{"compound": "hexagonal Ta5NbN6", "space_group": "P-62m", "system": "(10-10)-oriented surface, 9.0 Å film", "method": "GGA-PBEsol", "average nearest-neighbor distance [Å]": 2.027, "height difference between the highest and lowest nuclei in the film [Å]": 8.094, "separation of the closest pair of atoms [Å]": 1.952}
{"compound": "rhombohedral ordered ZnS0.8Se0.2", "space_group": "R3m", "system": "(11-20)-oriented surface, 7.7 Å film", "method": "GGA-PBEsol", "average nearest-neighbor distance [Å]": 2.277, "height difference between the highest and lowest nuclei in the film [Å]": 6.494, "separation of the closest pair of atoms [Å]": 2.238}
{"compound": "cubic MgTe", "space_group": "F-43m", "system": "(110)-oriented surface, 11.5 Å film", "method": "GGA-PBE", "average nearest-neighbor distance [Å]": 2.771, "height difference between the highest and lowest nuclei in the film [Å]": 9.550, "separation of the closest pair of atoms [Å]": 2.740}
{"compound": "monoclinic W2MoS4Se2", "space_group": "Cm", "system": "2D sheet, 2 layers", "method": "r2SCAN+D3(BJ)", "average nearest-neighbor distance [Å]": 2.427, "thickness between the outermost atoms [Å]": 9.708, "average interlayer distance d [Å]": 6.339}
{"compound": "AlN", "system": "(110) film, about 11 Å thick, with Sc for the outermost Al", "method": "GGA-PBEsol", "average nearest-neighbor distance [Å]": 1.904, "thickness between the outermost atoms [Å]": 9.658, "shortest interatomic distance between a substituted site and the remainder of the film [Å]": 1.980}
{"compound": "GeSi3H", "system": "2D sheet, with F for the outermost H", "method": "GGA-PBEsol", "average nearest-neighbor distance [Å]": 2.089, "thickness between the outermost atoms [Å]": 13.78, "shortest interatomic distance between a substituted site and the remainder of the film [Å]": 1.620}
{"compound": "EuGe2-type CaSi2", "system": "(11-20)-oriented surface, 9.7 Å film", "method": "GGA-PBE", "average nearest-neighbor distance [Å]": 2.631, "height difference between the highest and lowest nuclei in the film [Å]": 8.222, "separation of the closest pair of atoms [Å]": 2.367}
{"compound": "tetragonal ordered In0.5Al0.5N", "space_group": "I-42d", "system": "(110)-oriented surface, 8.3 Å film", "method": "GGA-PBEsol", "average nearest-neighbor distance [Å]": 1.915, "height difference between the highest and lowest nuclei in the film [Å]": 6.991, "separation of the closest pair of atoms [Å]": 1.798}
{"compound": "monoclinic CuP2", "space_group": "P21/c", "system": "(001)-oriented surface, 6.8 Å film", "method": "GGA-PBEsol", "average nearest-neighbor distance [Å]": 2.199, "height difference between the highest and lowest nuclei in the film [Å]": 5.774, "separation of the closest pair of atoms [Å]": 2.158}
{"compound": "cubic Nb", "space_group": "Im-3m", "system": "(001)-oriented surface, 11.4 Å film", "method": "GGA-PBEsol", "average nearest-neighbor distance [Å]": 2.769, "height difference between the highest and lowest nuclei in the film [Å]": 9.446, "separation of the closest pair of atoms [Å]": 2.721}
{"compound": "rhombohedral CuZnSe2", "space_group": "R3m", "system": "(11-20)-oriented surface, 7.8 Å film", "method": "GGA-PBEsol", "average nearest-neighbor distance [Å]": 2.332, "height difference between the highest and lowest nuclei in the film [Å]": 6.523, "separation of the closest pair of atoms [Å]": 2.305}
{"compound": "tetragonal ordered Ta0.5Nb0.5Se4", "space_group": "P422", "system": "(110)-oriented surface, 8.3 Å film", "method": "GGA-PBEsol", "average nearest-neighbor distance [Å]": 2.450, "height difference between the highest and lowest nuclei in the film [Å]": 7.693, "separation of the closest pair of atoms [Å]": 2.373}
{"compound": "cubic InN", "system": "(110)-oriented surface, 5.3 Å film", "method": "r²SCAN", "average nearest-neighbor distance [Å]": 2.092, "height difference between the highest and lowest nuclei in the film [Å]": 3.627, "separation of the closest pair of atoms [Å]": 2.063}
{"compound": "HfCu", "space_group": "Pm-3m", "system": "(110) surface, 11.3 Å film", "method": "GGA-PBEsol", "average nearest-neighbor distance [Å]": 2.685, "height difference between the highest and lowest nuclei in the film [Å]": 9.021, "separation of the closest pair of atoms [Å]": 2.659}
{"compound": "cubic Hf2RuNi", "space_group": "Fm-3m", "system": "(110)-oriented surface, 9.1 Å film", "method": "GGA-PBE", "average nearest-neighbor distance [Å]": 2.693, "height difference between the highest and lowest nuclei in the film [Å]": 6.900, "separation of the closest pair of atoms [Å]": 2.618}
{"compound": "monoclinic RhCuAl2", "space_group": "C2/m", "system": "(010)-oriented surface, 7.1 Å film", "method": "GGA-PBEsol", "average nearest-neighbor distance [Å]": 2.506, "height difference between the highest and lowest nuclei in the film [Å]": 5.664, "separation of the closest pair of atoms [Å]": 2.443}
{"compound": "monoclinic Mo2ReS3Se3", "space_group": "Cm", "system": "2D sheet, 1 layer", "method": "PBE+D3(BJ)", "remark": "doubtful: the cells may differ in a second way, such as a distortion that only some of them made, so their differences needn't come from the stated change", "average nearest-neighbor distance [Å]": 2.430, "thickness between the outermost atoms [Å]": 3.452, "lattice parameter a [Å]": 3.197, "b-axis lattice constant [Å]": 16.81}
{"compound": "CaMg2", "system": "slab cut parallel to the (10-10) plane, about 11 Å thick, with Ba for the outermost Ca", "method": "GGA-PBEsol", "average nearest-neighbor distance [Å]": 3.213, "thickness between the outermost atoms [Å]": 9.824, "shortest interatomic distance between a substituted site and the remainder of the film [Å]": 3.584}
{"compound": "orthorhombic WTe2", "system": "2D sheet, 1 layer", "method": "PBE+D3(BJ)", "average nearest-neighbor distance [Å]": 2.749, "thickness between the outermost atoms [Å]": 4.199, "lattice parameter a [Å]": 3.449, "b-axis lattice constant [Å]": 6.265}
{"compound": "MnP-type ZrTe", "system": "(100)-oriented surface, 14.8 Å film", "method": "GGA-PBE", "average nearest-neighbor distance [Å]": 2.906, "height difference between the highest and lowest nuclei in the film [Å]": 14.32, "separation of the closest pair of atoms [Å]": 2.858}
{"compound": "trigonal NiSi2", "space_group": "P-3m1", "system": "(11-20)-oriented surface, 5.7 Å film", "method": "GGA-PBEsol", "average nearest-neighbor distance [Å]": 2.245, "height difference between the highest and lowest nuclei in the film [Å]": 3.954, "separation of the closest pair of atoms [Å]": 2.205}
{"compound": "In5P2As3", "space_group": "R3m", "system": "(11-20) surface, 4.2 Å film", "method": "GGA-PBEsol", "average nearest-neighbor distance [Å]": 2.531, "height difference between the highest and lowest nuclei in the film [Å]": 2.793, "separation of the closest pair of atoms [Å]": 2.485}
{"compound": "CsRbPt3S4", "space_group": "Fmm2", "system": "(110) surface, 5.5 Å film", "method": "GGA-PBEsol", "average nearest-neighbor distance [Å]": 2.495, "height difference between the highest and lowest nuclei in the film [Å]": 5.741, "separation of the closest pair of atoms [Å]": 2.213}
{"compound": "rhombohedral Ag", "space_group": "R-3m", "system": "(11-20)-oriented surface, 7.1 Å film", "method": "GGA-PBEsol", "average nearest-neighbor distance [Å]": 2.784, "height difference between the highest and lowest nuclei in the film [Å]": 5.580, "separation of the closest pair of atoms [Å]": 2.778}